Simulation summary

Calculations on a Ga atom (bonded to 4 O at 1.79 to 1.91 Å) in In-Ga-O in the amorphous phase (In:Ga at. ratio 1:5) (melt-quench model no. 8, without defects) with LAK on r2SCAN geometries (remark: such values missed their lab check; a learned potential made the glass) yield a ⁷¹Ga quadrupole coupling C_Q (eQV_zz/h) of -20.7 MHz.
With r²SCAN, we obtain for a Ga atom (bonded to 6 O; 3.85 Å from the defect) at interstitial H (charge -1; as H on metal; nearest metals Ga at 1.7 Å, Ga at 1.9 Å, Ga at 2.8 Å, Ga at 3.2 Å and Ga at 3.3 Å) in Ga2O3 in the amorphous state (remark: such values missed their lab check; a learned potential made the glass; usually not the lowest form at this charge) a ⁷¹Ga quadrupole coupling C_Q (eQV_zz/h) of 19.5 MHz and an EFG asymmetry parameter η of 0.62.
Calculations on a Ga atom (bonded to 4 O at 1.82 to 1.93 Å) in amorphous In-Ga-Zn oxide (In:Ga:Zn = 1:3:6) (defect-free, quenched sample 7) with r2SCAN with semicore states (remark: such values missed their lab check; a learned potential made the glass) yield a ⁷¹Ga quadrupole coupling C_Q (eQV_zz/h) of 21.8 MHz.
With LAK on r2SCAN geometries, we obtain for a Ga atom (bonded to 4 O; 2.76 Å from the defect) at an O vacancy (charge +2; the missing O was bonded to 3 Ga; nearest metals Ga at 2.2 Å, Ga at 2.4 Å, Ga at 2.5 Å, Ga at 2.5 Å and Ga at 2.8 Å) in Ga-Zn-O in the amorphous phase (Ga:Zn at. ratio 5:1) (remark: such values missed their lab check; a learned potential made the glass; includes a lasting rearrangement of the glass) a ⁷¹Ga quadrupole coupling C_Q (eQV_zz/h) of 18.5 MHz.
With LAK on r2SCAN geometries, we obtain for a Ga atom (with a share of the trapped electrons; neighbours O at 1.86, 1.93 and 2.12 Å; nearest metal In at 2.74 Å; 1.73 Å from the defect) at an O vacancy holding one H (charge -1; as H on metal; the missing O was bonded to 1 In and 2 Ga; nearest metals Ga at 1.7 Å, Ga at 1.9 Å, In at 2.2 Å, In at 3.2 Å and Ga at 3.5 Å) in In-Ga-O in the amorphous phase (In:Ga at. ratio 1:2) (remark: such values missed their lab check; a learned potential made the glass; the structure isn't a minimum in HSE06; metals trap two of the electrons, and in HSE06 such forms are almost never as stable as charge +1) a ⁷¹Ga quadrupole coupling C_Q (eQV_zz/h) of -37.1 MHz and an EFG asymmetry parameter η of 0.55.
Calculations on a Ga atom (neighbours O at 1.75, 1.78 and 1.80 Å; nearest metal Zn at 3.12 Å; 2.46 Å from the defect) at an O vacancy (charge +2; the missing O was bonded to 1 Ga and 2 Zn; nearest metals Zn at 2.1 Å, Zn at 2.1 Å, Ga at 2.5 Å, Zn at 2.9 Å and Zn at 3.3 Å) in Ga-Zn-O in the amorphous phase (Ga:Zn at. ratio 1:2) with LAK on r2SCAN geometries (remark: such values missed their lab check; a learned potential made the glass; includes a lasting rearrangement of the glass) yield a ⁷¹Ga quadrupole coupling C_Q (eQV_zz/h) of 64.6 MHz and an EFG asymmetry parameter η of 0.25.
Calculations on a Ga atom (bonded to 5 O; 3.93 Å from the defect) at interstitial H (charge -1; as a hydroxyl; nearest metals Ga at 2.5 Å, In at 2.7 Å, Ga at 2.9 Å, In at 2.9 Å and Ga at 3.1 Å) in amorphous In-Ga-Zn oxide (In:Ga:Zn = 2:3:1) with HSE06 on r2SCAN geometries (remark: such values missed their lab check; a learned potential made the glass; metals trap two of the electrons, and in HSE06 such forms are almost never as stable as charge +1) yield a ⁷¹Ga quadrupole coupling C_Q (eQV_zz/h) of 21.3 MHz.
With HSE06 on r2SCAN geometries, we obtain for a Ga atom (bonded to 5 O; 3.86 Å from the defect) at an O vacancy holding one H (charge +1; as H on metal; the missing O was bonded to 3 Ga and 1 Zn; nearest metals Ga at 1.8 Å, Ga at 2.0 Å, Ga at 2.4 Å, Zn at 2.6 Å and Ga at 3.6 Å) in amorphous indium gallium zinc oxide with an atomic ratio of In:Ga:Zn = 1:4:1 (remark: such values missed their lab check; a learned potential made the glass; the sign means little, as η is near 1) a ⁷¹Ga quadrupole coupling C_Q (eQV_zz/h) of 12.3 MHz.
With HSE06 on r2SCAN geometries, we obtain for a Ga atom (bonded to 4 O; to 5 O without the defect; 3.75 Å from the defect) at an O vacancy holding two H (charge 0; as two H on metals; the missing O was bonded to 2 Ga and 1 Zn; nearest metals Ga at 1.7 Å, Zn at 1.8 Å, Ga at 2.1 Å, Ga at 3.0 Å and Ga at 3.3 Å) in Ga-Zn-O in the amorphous phase (Ga:Zn at. ratio 2:1) (remark: such values missed their lab check; a learned potential made the glass) a ⁷¹Ga quadrupole coupling C_Q (eQV_zz/h) of 19.1 MHz.
Calculations on a Ga atom (bonded to 4 O; 3.96 Å from the defect) at an O vacancy (charge 0; the missing O was bonded to 1 In and 2 Ga; nearest metals In at 1.6 Å, Ga at 1.7 Å, Ga at 2.2 Å, Zn at 3.4 Å and Zn at 3.5 Å) in amorphous indium gallium zinc oxide with an atomic ratio of In:Ga:Zn = 2:1:1 with r²SCAN (remark: such values missed their lab check; a learned potential made the glass) yield a ⁷¹Ga quadrupole coupling C_Q (eQV_zz/h) of -11.9 MHz and an EFG asymmetry parameter η of 0.73.
With r²SCAN, we obtain for a Ga atom (with a share of the trapped electrons; neighbours O at 1.84 and 1.84 Å; H at 1.79 Å; nearest metal Ga at 2.31 Å; 1.44 Å from the defect) at an O vacancy holding one H (charge -1; as H on metal; the missing O was bonded to 2 Ga and 1 Zn; nearest metals Ga at 1.4 Å, Ga at 2.0 Å, Zn at 2.0 Å, Ga at 3.3 Å and Ga at 3.5 Å) in Ga-Zn-O in the amorphous phase (Ga:Zn at. ratio 1:1) (remark: such values missed their lab check; a learned potential made the glass; metals trap two of the electrons; includes a lasting rearrangement of the glass; the sign means little, as η is near 1) a ⁷¹Ga quadrupole coupling C_Q (eQV_zz/h) of 32.9 MHz and an EFG asymmetry parameter η of 0.96.
With LAK on r2SCAN geometries, we obtain for a Ga atom (bonded to 5 O at 1.88 to 2.10 Å) in amorphous indium gallium zinc oxide with an atomic ratio of In:Ga:Zn = 1:1:4 (melt-quench model no. 6, without defects) (remark: such values missed their lab check; a learned potential made the glass) a ⁷¹Ga quadrupole coupling C_Q (eQV_zz/h) of -7.3 MHz.